Calculated properties

We ran MS0 on a (100)-oriented surface of Fr2SnI4 in #139 (slab thickness = 9.2 Å) and found that its ionisation energy is 4.7 eV.